{"formula": "cubic indium arsenide", "sg": "F-43m, no. 216", "case": "barium substituting for indium (Ba_{In})", "xc": "r2SCAN+rVV10", "QTAIM charge of the Ba atom with the defect in the +1 charge state [e]": 1.33, "QTAIM charge of the Ba atom with the defect in the 0 charge state [e]": 1.31}
{"formula": "aqueous oxidation of the Si-H bond of Si(SiH3)(CH3)(OH)-H (a cluster model of silicon with carbon) by HO2⁻", "case": "with 3 extra water molecules treated explicitly, 1 mol L⁻¹ etchant, oxidation via a multistep mechanism", "xc": "DLPNO-CCSD(T)/CBS//B3LYP-D4 plus ωB97M-V/SMD solvation", "remark": "this method missed its lab check; the change with temperature is unreliable", "log10 of the reaction rate per bond in 1/s from the Eyring equation at 80 °C with 1 M etchant": 4.3}
{"formula": "aluminum-doped 4H-SiC (P6_3mc) containing 3.0×10²¹ cm⁻³ of substitutional Al_C (6.25% of that sublattice)", "case": "ordered array of neutral impurities on hexagonal (h) sites, 4 nearest-neighbor Si, pure host's r2SCAN lattice, local symmetry 3m, spin-orbit coupling neglected", "xc": "r2SCAN", "remark": "not checked against measurements; another form is close in energy, and other methods may prefer it", "band velocity relative to the undoped band's (corrected for the array's band folding, valence band, at the level that one hole per dopant would reach)": 0.76, "fraction of spectral weight preserved in the unfolded valence band at the energy that one hole per impurity atom would reach [%]": 64, "share of the band on Al (valence band, at the level that one hole per dopant would reach) [%]": 0.2, "share of the band on the replaced atom before doping (valence band, at the level that one hole per dopant would reach) [%]": 4.6}
{"formula": "Hf0.5Zr0.5O2/SiO2 on Si(001)", "case": "Si atom (bonded to 2 O at 1.62 to 1.65 Å and 2 Si at 2.38 to 2.40 Å; 0.3 Å into the Si from the Si/SiO2 interface at the channel's lower face) in a stack", "xc": "HSE06", "remark": "one small model of the interface", "ground-state Si partial charge from intrinsic atomic orbitals [e]": 1.08}
{"formula": "gas-phase reaction AlHMe2 + NH3 → AlMe2(NH2) + H2", "xc": "CCSD(T)//PBE0-D3(BJ)", "remark": "not checked against measurements", "ΔrH(298 K) [kJ/mol]": -90.8}
{"formula": "the gas-phase ion-pair formation e⁻ + CHF2CN → CHF2⁺ + CN⁻ + e⁻", "case": "parent molecule: difluoroacetonitrile", "xc": "r2SCAN-D4//ωB97X-D3(BJ)", "remark": "not checked against measurements", "minimum energy thermochemically required for the reaction at 0 K [eV]": 9.64}
{"formula": "amorphous oxide with a metal composition of In:Ga:Zn = 5:1:3", "case": "O atom (bonded to 2 In and 2 Zn at 1.95 to 2.19 Å) (the higher in coupling of 2 such), sample 2, generated by quenching, no defect introduced", "xc": "HSE06 on r2SCAN geometries", "remark": "such values missed their lab check; a learned potential made the glass", "¹⁷O QCC (C_Q) [MHz]": -1.23}
{"formula": "bare Mo(110) surface", "case": "Ge atom (in GeH; bonded to H, and to 4 Mo of the surface) of reacted GeH4 (split into GeH (on Mo) and 3 × H (on Mo)), surface coverage 0.89 nm⁻²", "xc": "r2SCAN ΔSCF on r2SCAN+rVV10 geometries", "remark": "not checked against measurements; a 3p hole stands in for the 3d one; other products may be lower", "ΔBE(Ge 3d5/2) vs. Ge bonded to 4 H in gas-phase GeH4, after adding the work function Φ of the adsorbate-free surface [eV]": -3.83, "Ge 3d5/2 BE shift due to initial-state effects, relative to Ge with bonds to 4 H in GeH4 vapor, with the adsorbate-free surface's WF added [eV]": 0.07, "relaxation contribution to the Ge 3d5/2 chemical shift relative to Ge bonded to 4 H in the free GeH4 molecule, after addition of the adsorbate-free substrate's work function [eV]": -3.90}